Computed values

chalcopyrite ZnSiAs2 (space group I-42d) by a photovoltaic cell's simulation (drift-diffusion, with HSE06's gap and AMSET on r²SCAN's bands) -> light-to-electricity conversion efficiency under the lamp 9.7 %, fill factor under lamp illumination 75 %, short-circuit current per unit incident power under lamp illumination 188 mA/W, V<sub>oc</sub> under lamp light 0.69 V
LiGeCl<sub>3</sub> (space group R3c) by a photovoltaic cell's simulation (drift-diffusion, with HSE06's gap and AMSET on r²SCAN's bands) -> light-to-electricity conversion efficiency under the lamp 0 %
ScIn<sub>3</sub>S<sub>6</sub> (space group R3) by a photovoltaic cell's simulation (drift-diffusion, with HSE06's gap and AMSET on r²SCAN's bands) -> light-to-electricity conversion efficiency under the lamp 4.18 %, fill factor under lamp illumination 81 %, short-circuit current per unit incident power under lamp illumination 41 mA/W, V<sub>oc</sub> under lamp light 1.26 V
LiBi<sub>2</sub>Cl<sub>7</sub> (space group P-1) by a photovoltaic cell's simulation (drift-diffusion, with HSE06's gap and AMSET on r²SCAN's bands) -> light-to-electricity conversion efficiency under the lamp 0 %